Computed values

1. amorphous multicomponent oxide with In, Ga and Zn cations in a mole ratio of 3:2:1, O atom (bonded to 3 In and 1 Ga; 2.80 Å from the defect) at an O vacancy holding one H (charge +1; as H on metal; the missing O was bonded to 2 In and 2 Ga; nearest metals Ga at 1.8 Å, Ga at 2.1 Å, In at 2.5 Å, In at 2.6 Å and In at 3.6 Å): r2SCAN meta-GGA (remark: not checked against measurements; a learned potential made the glass; without the cell's charged background, about 0.2 eV higher per unit of positive charge; with the core hole its sign may differ) initial-state O 1s binding-energy shift (relative to its element's mean in the defect-free film) -0.03 eV, initial-state O 1s binding-energy shift (relative to the same atom without the defect) 0.17 eV
2. amorphous Ga2O3, O atom (bonded to 3 Ga; 2.72 Å from the defect) at an O vacancy (charge 0; the missing O was bonded to 2 Ga; nearest metals Ga at 1.4 Å, Ga at 1.6 Å, Ga at 2.7 Å, Ga at 3.6 Å and Ga at 3.6 Å): r2SCAN meta-GGA (remark: not checked against measurements; a learned potential made the glass; with the core hole its sign may differ) initial-state O 1s binding-energy shift (relative to its element's mean in the defect-free film) -0.12 eV, initial-state O 1s binding-energy shift (relative to the same atom without the defect) 0.01 eV
3. amorphous InGaZnO4 (cooled at 270 K/ps), O atom (bonded to 2 In, 1 Ga and 1 Zn; 3.92 Å from the defect) at an O vacancy with one H 4.0 Å away (charge +1; as H on metal; the missing O was bonded to 1 In and 2 Zn; the metals nearest to the vacant site are Zn at 1.8 Å, In at 2.2 Å, Zn at 2.3 Å, In at 2.8 Å and Ga at 3.1 Å): r2SCAN meta-GGA (remark: not checked against measurements; a learned potential made the glass; includes a lasting rearrangement of the glass; without the cell's charged background, about 0.2 eV higher per unit of positive charge; with the core hole its sign may differ) initial-state O 1s binding-energy shift (relative to its element's mean in the defect-free film) -0.01 eV, initial-state O 1s binding-energy shift (relative to the same atom without the defect) -0.06 eV
4. amorphous gallium zinc oxide with an atomic Ga:Zn ratio of 1:2, O atom (bonded to 1 Ga and 3 Zn; 3.63 Å from the defect) at an O vacancy with one H 3.9 Å away (charge -1; as H on metal; the missing O was bonded to 4 Zn; the metals nearest to the vacant site are Zn at 1.6 Å, Zn at 1.8 Å, Zn at 1.9 Å, Zn at 2.1 Å and Zn at 2.9 Å): r2SCAN meta-GGA (remark: not checked against measurements; a learned potential made the glass; it may ionize in a larger cell; metals trap two of the electrons, and in HSE06 such forms are almost never as stable as charge +1; without the cell's charged background, about 0.2 eV higher per unit of positive charge; with the core hole its sign may differ) initial-state O 1s binding-energy shift (relative to its element's mean in the defect-free film) 0.25 eV, initial-state O 1s binding-energy shift (relative to the same atom without the defect) -0.23 eV
5. amorphous In-Ga-Zn oxide (In:Ga:Zn = 2:1:1), O atom (bonded to 3 In and 1 Zn; 2.73 Å from the defect) at an O vacancy holding one H (charge +1; as H on metal; the missing O was bonded to 1 In and 2 Ga; nearest metals Ga at 1.7 Å, Ga at 2.2 Å, In at 2.3 Å, In at 3.0 Å and Zn at 3.4 Å): r2SCAN meta-GGA (remark: not checked against measurements; a learned potential made the glass; without the cell's charged background, about 0.2 eV higher per unit of positive charge; with the core hole its sign may differ) initial-state O 1s binding-energy shift (relative to its element's mean in the defect-free film) -0.32 eV, initial-state O 1s binding-energy shift (relative to the same atom without the defect) 0.01 eV
6. amorphous gallium zinc oxide with an atomic Ga:Zn ratio of 2:1, O atom (bonded to 3 Ga and 1 Zn; 2.88 Å from the defect) at interstitial H (charge +1; as a hydroxyl; nearest metals Ga at 2.4 Å, Ga at 2.4 Å, Ga at 2.6 Å, Ga at 2.9 Å and Ga at 2.9 Å): r2SCAN meta-GGA (remark: not checked against measurements; a learned potential made the glass; includes a lasting rearrangement of the glass; without the cell's charged background, about 0.2 eV higher per unit of positive charge; with the core hole its sign may differ) initial-state O 1s binding-energy shift (relative to its element's mean in the defect-free film) -0.08 eV, initial-state O 1s binding-energy shift (relative to the same atom without the defect) 0.01 eV
7. amorphous Ga-Zn oxide (Ga:Zn = 1:5), O atom (bonded to 4 Zn; 2.78 Å from the defect) at an O vacancy holding two H (charge 0; as two H on metals; the missing O was bonded to 4 Zn; nearest metals Zn at 1.6 Å, Zn at 2.1 Å, Zn at 2.1 Å, Zn at 2.7 Å and Zn at 3.5 Å): r2SCAN meta-GGA (remark: not checked against measurements; a learned potential made the glass; includes a lasting rearrangement of the glass; with the core hole its sign may differ) initial-state O 1s binding-energy shift (relative to its element's mean in the defect-free film) -0.13 eV, initial-state O 1s binding-energy shift (relative to the same atom without the defect) -0.04 eV
8. amorphous multicomponent oxide with In, Ga and Zn cations in a mole ratio of 3:1:1, O atom (bonded to 3 In and 1 Zn; 3.13 Å from the defect) at an O vacancy (charge 0; the missing O was bonded to 2 In and 1 Ga; nearest metals In at 1.4 Å, Ga at 1.8 Å, In at 2.9 Å, In at 3.3 Å and Zn at 3.5 Å): r2SCAN meta-GGA (remark: not checked against measurements; a learned potential made the glass; includes a lasting rearrangement of the glass; with the core hole its sign may differ) initial-state O 1s binding-energy shift (relative to its element's mean in the defect-free film) 0.22 eV, initial-state O 1s binding-energy shift (relative to the same atom without the defect) 0.27 eV